{"formula": "GaSiTi", "sg": "Cmcm", "case": "at p = 3 GPa", "xc": "r2SCAN", "theoretical bandgap [eV]": 0.00}